Calculations on Zr$_{2}$Al$_{3}$Si$_{2}$ (#12) with r²SCAN yield a V$_{zz}$(Zr) of -4.90 ×10²¹ V/m², an asymmetry parameter of the electric field gradient at Zr of 0.19, an abs(C$_{Q}$) for Zr of 20.9 MHz, a highest ν$_{NQR}$(Zr) of 6.21 MHz, a V$_{zz}$(Si) of 0.86 ×10²¹ V/m² and an asymmetry parameter of the electric field gradient at Si of 0.84.